We ran r²SCAN with spin–orbit coupling on GaIBr (P1) and found that its hole-band spin splitting is 41 meV, its k-linear spin-splitting coefficient of the valence band is 0.22 eV Å and its spin-splitting energy ΔE (CB) is 45 meV. When ordered Ta0.5Nb0.5CoSn (Pm) is calculated with r²SCAN with spin–orbit coupling, the hole-band spin splitting is 0.00 meV, the k-linear spin-splitting coefficient of the valence band is 0.09 eV Å and the spin-splitting energy ΔE (CB) is 0.00 meV. When Nb7Mg5La3Ba9O36 (Pmm2) is calculated with r²SCAN with spin–orbit coupling, the hole-band spin splitting is 0.00 meV and the spin-splitting energy ΔE (CB) is 0.00 meV. We ran r²SCAN with spin–orbit coupling on C18H16FN (P-1) and found that its hole-band spin splitting is 0.00 meV, its k-linear spin-splitting coefficient of the valence band is 0.00 eV Å, its spin-splitting energy ΔE (CB) is 0.00 meV and its CB spin-splitting coefficient α is 0.00 eV Å. We ran r²SCAN with spin–orbit coupling on Ga6Ba5O14 (Cmc2_1) and found that its hole-band spin splitting is 21 meV, its k-linear spin-splitting coefficient of the valence band is 0.12 eV Å and its spin-splitting energy ΔE (CB) is 0.00 meV. When Sn3SbF9 (Pbcm) is calculated with r²SCAN with spin–orbit coupling, the hole-band spin splitting is 0.00 meV, the k-linear spin-splitting coefficient of the valence band is 0.00 eV Å, the spin-splitting energy ΔE (CB) is 0.00 meV and the CB spin-splitting coefficient α is 0.00 eV Å. We ran r²SCAN with spin–orbit coupling on C15H15N3O3S (P-1) and found that its hole-band spin splitting is 0.00 meV, its k-linear spin-splitting coefficient of the valence band is 0.00 eV Å, its spin-splitting energy ΔE (CB) is 0.00 meV and its CB spin-splitting coefficient α is 0.00 eV Å. When PdK2ICl3 (Amm2) is calculated with r²SCAN with spin–orbit coupling, the hole-band spin splitting is 5 meV, the k-linear spin-splitting coefficient of the valence band is 0.09 eV Å, the spin-splitting energy ΔE (CB) is 0.00 meV and the CB spin-splitting coefficient α is 0.05 eV Å.